First-principles data

compound; symmetry; case; experimental value; theory; remark; result
Hf6TiN7; R-3; neutral N interstitial, 28-atom cell; -; r²SCAN+SOC; -; near-Fermi-level density of states (DOS, window half-width ≈ 0.4 eV) 0.277 states/eV per atom
TiNbCo5Al; Pmm2, No. 25; neutral niobium-on-titanium antisite defect, 32 atoms per supercell; -; N12; -; near-Fermi-level density of states (DOS, window half-width ≈ 0.4 eV) 0.793 states/eV per atom
GdCuO2; R-3m; (11-20) surface, 3.6 Å film; -; GGA-PBEsol; -; largest single-site spin moment (m_max) 6.782 Bohr magnetons
Au3Cu; R-3m, No. 166; (11-20) slab, t_film = 7.1 Å; -; HSE; -; electron work function 4.77 eV
Mg7Au2In; I4/mmm, No. 139; neutral magnesium-on-gold antisite defect, 50-atom supercell, elemental reference states; -; r²SCAN+D3(BJ); doubtful: it includes the strain energy of another functional's geometry; formation enthalpy 2.48 eV
YScGa2O6; P-3, No. 147; -; -; HSE; -; volume 11.6 Å3/atom
Sn2Si2CGe3; Cmm2, No. 35; phosphorus incorporated on the carbon sublattice (next to 4 Sn), with 25% phosphorus; -; HISS; -; near-Fermi-level density of states (DOS, window half-width ≈ 0.4 eV) 0.087 states/eV per atom
La8Ir3RhAu3; R-3m, No. 166; neutral missing lanthanum atom (6-fold site), 30-atom supercell, elemental reference states; -; MS0; doubtful: it includes the strain energy of another functional's geometry; formation enthalpy 3.49 eV
SrCa2YPt; P4/mmm, No. 123; neutral missing strontium atom, 30 atoms per supercell; -; r²SCAN; -; "mean outward relaxation of the nearest neighbours around the defect -0.041 Å; maximum displacement of a host atom from its unrelaxed position 0.211 Å"
chalcopyrite CdSnP2; I-42d; As substituting for Sn, 1 in 8; -; r²SCAN+rVV10; -; ΔE_sub 1.51 eV
AsP3; -; Se substituting for As in a sheet, 1 in 12; -; MACE-MPA-0 (machine-learned potential); -; ΔE_sub 0.19 eV
Ta2Pd; Fmmm, No. 69; (110) slab, t_film = 13.8 Å; -; MS0; -; near-Fermi-level density of states (DOS, window half-width ≈ 0.2 eV) 0.810 states/eV per atom
ScInN2; Pmmm, No. 47; neutral interstitial lithium atom, 24-atom supercell, elemental reference states; -; r²SCAN; -; formation enthalpy 2.59 eV
K2NiF4-type Sr2VO4; -; -; a = 3.837, c = 12.576 Å (K2NiF4 type, powder, X-ray and neutron diffraction); r²SCAN; -; "lattice constant a 3.794 Å; c 12.70 Å; density 5.270 g/cm3; mean nearest-neighbour (NN) spacing 2.096 Å; minimum interatomic distance 1.897 Å"
MgPd3O6; Cmmm, No. 65; gold incorporated on the palladium sublattice (6-fold site), 1 out of 12; -; MACE-MPA-0+D3(BJ) (machine-learned potential); -; ΔE_sub 1.58 eV
Mo3WSe8; Imm2, No. 44; -; -; MACE-MPA-0+D3(BJ) (machine-learned potential); -; volume 20.5 Å3/atom
HfPt9Sn2; P4/mmm; neutral Pt vacancy (site 3 of 4), 24-atom cell; -; HSE; doubtful: the average over energy may be far from the value at the Fermi level itself, and can even change the other way; near-Fermi-level density of states (DOS, window half-width ≈ 0.4 eV) 0.229 states/eV per atom
Zr6FeCo5; Cmmm; (010) surface, 20.0 Å film; -; GGA-PBEsol; -; total magnetic moment per atom 0.19 μB/atom
ditantalum silicide; Pnma, No. 62; (100) slab, t_film = 10.1 Å; bulk Ta2Si (I4/mcm): band gap 0 eV (metallic, no gap); r²SCAN; -; calculated band-gap energy 0.00 eV
calcium zinc oxysulfide; P63mc, No. 186; (11-20) slab, t_film = 9.3 Å; -; SevenNet-l3i5 (machine-learned potential); -; E_surf 0.70 J/m²
AsSeCl; P21/m, No. 11; -; -; HSEsol; -; calculated band-gap energy 1.48 eV
VCr2AlB4; Pmmm, No. 47; neutral interstitial oxygen atom, 32 atoms per supercell; -; r²SCAN; -; maximum displacement of a host atom from its unrelaxed position 0.193 Å
ZrTi3N2; Amm2; (010) surface, 13.9 Å film; -; MS1; -; electron work function 3.55 eV
TiIrAu; C2/m, No. 12; (100) slab, t_film = 4.4 Å; -; GGA-PBEsol; -; electron work function 4.62 eV
Hf4ZrTiN2; C2/m, No. 12; -; -; PBEsol+DMFT; -; "long-time d-shell moment in the paramagnet (maximum over sites) 0.136 Bohr magnetons; largest instantaneous d-shell magnetic moment 1.542 Bohr magnetons; quasiparticle mass enhancement 1.061"
Au6Ag5Ge; Immm, No. 71; neutral missing silver atom (site 2 of 3), 36 atoms per supercell; -; r²SCAN+SOC; -; near-Fermi-level density of states (DOS, window half-width ≈ 0.4 eV) 0.305 states/eV per atom
Sr4Ca2SSe3Te2; C2/m, No. 12; -; -; HSE; -; "average nearest-neighbor distance around Ca (CN = 6) 3.125 Å; average nearest-neighbor distance around Sr (CN = 6) 3.161 Å"
Ti3Ru2Cu; P4/mmm, No. 123; (101) slab, t_film = 8.7 Å; -; GGA-PBEsol; -; electron work function 3.69 eV
Nb2Rh; I4/mcm, No. 140; (100) slab, t_film = 12.4 Å; -; SCAN+rVV10; -; near-Fermi-level density of states (DOS, window half-width ≈ 0.2 eV) 1.052 states/eV per atom
Cr3Ni5; Cmmm, No. 65; gold incorporated on the nickel sublattice (site 1 of 3), 1 out of 20; -; vdW-DF-C09; doubtful; "near-Fermi-level density of states (DOS, window half-width ≈ 0.4 eV) 1.219 states/eV per atom; spin polarisation in the vicinity of the Fermi level 34.24 %; total spin moment ms of the cell 8.898 Bohr magnetons; largest single-site spin moment (m_max) 1.667 Bohr magnetons"
HfPdCu; I4mm, No. 107; -; -; HSE; -; "near-Fermi-level density of states (DOS, window half-width ≈ 0.2 eV) 0.286 states/eV per atom; mean Fermi velocity ⟨vF⟩ 6.528 10⁵ m/s"
stannite copper zinc germanium sulfide; -; indium incorporated on the zinc sublattice, 1 out of 5; -; PET-OMat-S (machine-learned potential); -; ΔE_sub 1.00 eV